Task: estimate the r²SCAN result for Sr2Ag2AsBi [P3m1] (remark: doubtful).
Answer: energy of formation -0.79 eV per atom

Task: estimate the HSE result for MgSiAsP [I212121] (1 + 1 superlattice).
Answer: density 2.991 g/cm³, mean distance to the nearest neighbour 2.355 Å, lattice constant a 5.769 Å, lattice constant b 5.846 Å, lattice constant c 10.42 Å and mean distance from P to its 4 nearest neighbours 2.409 Å

Task: estimate the PET-MAD-S 1.6 (machine-learned potential) result for Cd3Zn3SeSTe4 [Pm] (1 + 1 superlattice).
Answer: bulk modulus 45 GPa

Q: What does GGA-PBEsol give for TaNb2In [P2/c] (superlattice with a 2 + 2 repeat)?
A: The density of states within about 0.4 eV of the Fermi level is 0.764 states/eV per atom.